First-principles data

wurtzite-derived beryllium silicon nitride, (001)-plane biaxial strain: -1.5% by HSEsol → calculated band gap 6.22 eV